Computed values

Hf3 Se8 Ti1, neutral Se antisite on the Hf site in a sheet, 36-atom cell; GGA-PBE; out-of-plane distance between the outermost atoms: 3.192 Å; mean outward relaxation of the nearest neighbours around the defect: -0.034 Å; maximum displacement of a host atom from its unrelaxed position: 0.058 Å
Sc2SeTe2, neutral Se-on-Te antisite (6-fold site) in a sheet, 35-atom cell; GGA-PBEsol; out-of-plane distance between the outermost atoms: 6.659 Å; mean outward relaxation of the nearest neighbours around the defect: -0.112 Å; maximum displacement of a host atom from its unrelaxed position: 0.122 Å